Computed values

At the revTPSS level, Cs3RbC4O4 (Amm2) (remark: doubtful: it includes the strain energy of another functional's geometry) shows a mixing energy relative to CsCO and RbCO in the I4/mmm structure of 4.966 meV per atom.
According to revTPSS, CsRbC2O2 (#63) (remark: doubtful: it includes the strain energy of another functional's geometry) has a mixing energy relative to CsCO and RbCO in the I4/mmm structure of 6.258 meV per atom.